First-principles data

## trigonal S2SeTe3Zn6 [P3m1, No. 156]
r2SCAN meta-GGA results
hole mass (harmonic mean over directions): 0.304 m_e